Q: What does PET-OMat-S (machine-learned potential) give for C1 Cr2 In1 (space group P63/mmc)?
A: The formation energy is 0.00 eV/atom.

Q: What does DFT (PBEsol) give for Mo2Au (space group I4/mmm)?
A: The formation energy is 0.24 eV/atom.

Q: What does r2SCAN meta-GGA give for Si6 Ta1 V2 (space group C222)?
A: The formation energy is -0.43 eV/atom.

Task: estimate the DFT (PBEsol) result for B2 Fe2 Ni1 (space group P4/mbm).
Answer: formation energy -0.34 eV/atom

Task: estimate the HSE06 hybrid DFT result for B2 Mg1 Te4 (space group I4/m).
Answer: formation energy -0.02 eV/atom

Q: What does PET-OMat-S (machine-learned potential) give for Ga1 Hf2 Nb1 (space group Cmcm)?
A: The formation energy is -0.25 eV/atom.

Q: What does DFT (PBEsol) give for Au1 In12 Pt1 Sr2 (space group I4/mmm)?
A: The formation energy is -0.33 eV/atom.

Q: What does DFT-LDA give for Sc4MgZnGa2 (space group P4/mmm) (remark: doubtful: it includes the strain energy of another functional's geometry)?
A: The formation energy is -0.46 eV/atom.